Compound	Symmetry	Functional	G_VRH [GPa]	Aggregate Young's modulus Y (VRH) [GPa]	Poisson's ratio (Voigt–Reuss–Hill average)	Longitudinal acoustic velocity (polycrystalline average) [km s⁻¹]	Transverse sound velocity v_t of the polycrystalline aggregate [km s⁻¹]	Debye temperature from elastic constants [K]
Y2GaGe2	C2/m	MACE-MPA-0 (machine-learned potential)	40.73	102.0	0.252	4.546	2.619	309.1